First-principles data

According to DFT-PBEsol, NiCu in P6̄m2 (-3% isotropic strain within the (0001) plane) (remark: doubtful) has a lattice constant a of 2.400 Å, a lattice constant c of 20.91 Å, a density of 9.730 g/cm³, a mean distance to the nearest neighbour of 2.400 Å, a shortest distance from Cu to its first shell of neighbours of 2.400 Å and a longest distance from Cu to its first shell of neighbours of 2.552 Å.
According to DFT-PBE, Li₂TaNbO₆ in R3̄ has a theoretical smallest direct gap of 2.947 eV.
At the SevenNet-0 (machine-learned potential) level, BaPbSn₂O₆ in P4/mmm shows a bulk modulus of 143 GPa.
At the DFT-PBE level, MnFe4Pt2Pd3 in Pm shows a volume of 14 Å³/atom.